With HSE06 hybrid DFT, we obtain for a (0001) surface slab of CoNi₃Cu₂ (thickness of about 12 Å, with substitution of the outermost Ni by Pd) (remark: doubtful: the run may have ended in a false, metastable or unconverged electronic or spin state) a magnetization M of 0.6 μ_B/atom.

Calculations on the (010) face of Co₄Ni (#71) (5.2 Å thick film) with DFT (PBEsol) yield a magnetization M of 1.5 μ_B/atom.